At the r²SCAN+rVV10 level, CsLaMnTe3 [Cmcm] shows a sizes of spin moments (with spin-orbit coupling, Mn) of 4.31 μB.